Simulation summary

crystal	space group	case	method	remark	result
Ni₃IrSi₂	Pmc2₁	-	r2SCAN meta-GGA	-	main component Vzz of the EFG tensor at Ir 1.74 ×10²¹ V/m²; asymmetry parameter η of the Ir EFG tensor 0.95; magnitude of the Ir quadrupole coupling constant 34.3 MHz; position of the highest-frequency peak in the iridium NQR spectrum 19.5 MHz
VPd₆Bi	P4/mmm	-	r²SCAN+SOC	-	V orbital moment for magnetization along the c axis 0.042 μB; Bi orbital moment for magnetization along the c axis 0.002 μB
karrooite (MgTi₂O₅)	-	-	r2SCAN meta-GGA	-	polaronic electron mass 6.9 m_0
MgGa₂O₄	R3m	-	r2SCAN meta-GGA	-	h⁺ polaron eff. mass 13 m_0
SrIrZnSn₂	P4/nmm	193Ir Mössbauer spectrum	r2SCAN meta-GGA	-	quadrupole splitting (QS) at the Ir site -0.91 mm/s; main component Vzz of the EFG tensor at Ir -5.87 ×10²¹ V/m²; asymmetry parameter η of the Ir EFG tensor 0.00
Zr2CoPd	C2/m	-	r²SCAN+SOC	-	magnetic anisotropy energy density 0.019 MJ/m³; magneto-crystalline anisotropy energy E_MCA 0.0083 meV per magnetic atom
CaRuIrSi₂	I-4m2	193Ir Mössbauer spectrum	r2SCAN meta-GGA	-	quadrupole splitting (QS) at the Ir site 2.98 mm/s; main component Vzz of the EFG tensor at Ir 19.3 ×10²¹ V/m²; asymmetry parameter η of the Ir EFG tensor 0.00
Ag₂RhV₂Se₆	P-1	-	r2SCAN meta-GGA	-	energy above the ground-state hull 41 meV per atom; cohesive energy Ec 3.84 eV per atom; mass density 5.92 g/cc
Mg₂(SO₃)(SO₄)	P-1	-	r2SCAN meta-GGA	-	polaronic electron mass 4.9 m_0
K₂Cd₂IrO₆	C2/m	-	r²SCAN shifted to the HSE06 gap	-	direct-transition absorption coefficient α(589 nm) 45 per μm
Li₆IrO₆	R-3	-	r2SCAN meta-GGA	-	magnitude of the Ir quadrupole coupling constant 11.7 MHz; position of the highest-frequency peak in the iridium NQR spectrum 5.87 MHz
Pd₂CrSe₆	C2/m	-	r²SCAN+SOC	-	magnetic anisotropy energy density 0.54 MJ/m³; magneto-crystalline anisotropy energy E_MCA 0.65 meV per magnetic atom
BeO(11-20) [P6₃mc]/Bi₁₂GeO₂₀(100) [I23] heterojunction	-	-	r²SCAN+rVV10 with HSE06 band edges	-	valence-band edge of BeO above that of Bi₁₂GeO₂₀ -1.06 eV; conduction-band edge of BeO above that of Bi₁₂GeO₂₀ 5.32 eV
Sr₂Cu₄GeP₃	P-4m2	-	r2SCAN meta-GGA	-	shear elastic modulus 39.7 GPa; universal elastic anisotropy index 0.08
Tm₆UO₁₂	R-3	point defect C_{O}, site 18f at 0.03 0.2 0.89	r²SCAN with HSE06 band edges	further charges may be stable	zero-phonon line energy E_ZPL for capture of a hole by the defect with charge +3 1.87 eV; structural relaxation energy after a defect of charge +3 captures a hole 0.87 eV; average phonon energy for hole capture in charge state +3 90 meV; lower bound on the Huang–Rhys factor S for hole capture in charge state +3 9.7; ΔEb (classical, nonradiative hole capture, q = +3) 0.29 eV; Eem (radiative h⁺ capture, initial charge +3) 1.01 eV
Co₂Ni₅Ir₂	P-1	-	r²SCAN+SOC	-	magnetic anisotropy energy density 3.65 MJ/m³; magneto-crystalline anisotropy energy E_MCA 0.34 meV per magnetic atom; magnetic anisotropy field HK 9.4 T; magnetic hardness parameter 2.20; theoretical maximum energy product 188 kJ/m³
chalcopyrite ZnSnN₂	-	point defect O_{N}, in equilibrium with the phases into which the crystal would decompose	r²SCAN with HSE06 band edges	further charges may be stable	defect formation energy at mid-gap -0.31 eV
LaMg2PtSn	I4mm	-	r2SCAN meta-GGA	-	main component Vzz of the EFG tensor at Pt -15.1 ×10²¹ V/m²; asymmetry parameter η of the Pt EFG tensor 0.00
Ag₂AuZnGa	P2₁/m	197Au Mössbauer spectrum	r2SCAN meta-GGA	-	quadrupole splitting (QS) at the Au site -0.34 mm/s; main component Vzz of the EFG tensor at Au -3.10 ×10²¹ V/m²; asymmetry parameter η of the Au EFG tensor 0.53
AcIrF₇	P2₁	-	r2SCAN meta-GGA	-	main component Vzz of the EFG tensor at Ir -44.2 ×10²¹ V/m²; asymmetry parameter η of the Ir EFG tensor 0.01; magnitude of the Ir quadrupole coupling constant 872 MHz; position of the highest-frequency peak in the iridium NQR spectrum 436 MHz
Fe2NiPt3	Cmmm	-	r²SCAN+SOC	-	magnetic anisotropy energy density 0.88 MJ/m³; magneto-crystalline anisotropy energy E_MCA 0.15 meV per magnetic atom; magnetic anisotropy field HK 1.8 T; magnetic hardness parameter 0.84; theoretical maximum energy product 311 kJ/m³
RbC8	Fddd	electrons	HSE06+SOC	-	Seebeck coefficient (1e+21 cm⁻³ doping, 600 K) -9 μV K⁻¹
Mo₃W/amorphous SiO₂ stack	-	-	r2SCAN meta-GGA	a learned potential made the glass	unrelaxed work of adhesion 1.581 J/m²
Nb₂VFe₃	R-3m	-	r²SCAN+SOC	-	magnetic anisotropy energy density -0.87 MJ/m³; magneto-crystalline anisotropy energy E_MCA -0.15 meV per magnetic atom